Calculated properties

In2CuSn (Pm, no. 6) by GGA-PBEsol => E_f 0.05 eV atom⁻¹
Hf2TiSe4S2 (P-1) by rVV10 => E_f -1.33 eV atom⁻¹
AgCu2Pt (Ama2, no. 40) by LDA (remark: doubtful: it includes the strain energy of another functional's geometry) => E_f 0.02 eV atom⁻¹
Sc2PSe (P4/mmm, no. 123) by GGA-PBEsol => E_f -1.67 eV atom⁻¹
YCuC2 (Amm2, no. 38) by LDA => E_f -0.09 eV atom⁻¹
Zn3SnS4 (P4/mmm) by HSE => E_f -0.50 eV atom⁻¹
TiRhPt (Imm2, no. 44) by r2SCAN+SOC => E_f -0.74 eV atom⁻¹
IrSi2 (Pnnm, no. 58) by optB88-vdW => E_f -0.29 eV atom⁻¹
B5N3PAs (Imm2) by GGA-PBEsol => E_f -0.37 eV atom⁻¹
MgTiAu4 (Cmmm, no. 65) by rMS-RPBEl (remark: doubtful: it includes the strain energy of another functional's geometry) => E_f -0.57 eV atom⁻¹
ordered Ba1.5Sr0.5GeTe4 (Pm, no. 6) by SG4 => E_f -0.97 eV atom⁻¹
RbZn2BO3Br2 (R32) by LDA => E_f -1.97 eV atom⁻¹